Calculated properties

r2SCAN (free layers: 2, k points: 12, layers: 4) predicts that O on Al(111) under -2% strain has an adsorption energy of atomic oxygen at 1/4 monolayer coverage of -4.50 eV, an incremental adsorption energy of O from 1/4 to 1/2 ML coverage of -4.72 eV, an adsorption-induced work-function shift ΔΦ at θ = 1/4 ML of -0.15 eV and a ν(O–surface) at 1/4 ML coverage of 411 cm-1.